## AgCoPO4 in I-4
r2SCAN+U results
field gradient Vzz (Ag): 6.59 ×10²¹ V/m²
field gradient's asymmetry (Ag): 0.00
field gradient Vzz (Co): 3.09 ×10²¹ V/m²
field gradient's asymmetry (Co): 0.00
quadrupole coupling size (Co): 31.4 MHz
highest NQR line (Co): 6.72 MHz

## Cs2BaPb4 in Cmcm
r2SCAN meta-GGA results
field gradient Vzz (Cs): -4.87 ×10²¹ V/m²
field gradient's asymmetry (Cs): 0.67
quadrupole coupling size (Cs): 0.404 MHz
highest NQR line (Cs): 0.082 MHz
field gradient Vzz (Ba): 10.2 ×10²¹ V/m²
field gradient's asymmetry (Ba): 0.52

## YPtAg2 in I4/mmm
r2SCAN meta-GGA results
field gradient Vzz (Y): 2.96 ×10²¹ V/m²
field gradient's asymmetry (Y): 0.00
field gradient Vzz (Ag): -0.80 ×10²¹ V/m²
field gradient's asymmetry (Ag): 0.00

## CrHfTiO6 in P42nm
r2SCAN+U results
field gradient Vzz (Cr): -8.54 ×10²¹ V/m²
field gradient's asymmetry (Cr): 0.26
quadrupole coupling size (Cr): 31.0 MHz
highest NQR line (Cr): 15.7 MHz
field gradient Vzz (Hf): 17.5 ×10²¹ V/m²
field gradient's asymmetry (Hf): 0.04